With r2SCAN+rVV10, we obtain for the band of the bend of OH bonded to Si (mixed with the Si-O stretch of OH bonded to Si; motion of the slab's own bonds; one mode per cell) at the reacting site after the step O-H* + SiH2I2 → O-SiH2I* + HI on amorphous SiO₂ with a surface OH density of 4.1 nm⁻² (1.5 nm² cell) (remark: such values missed their lab check in r2SCAN+rVV10; one small patch, and a learned potential made the glass; the product may have lower forms) a harm. freq. of 956 cm⁻¹.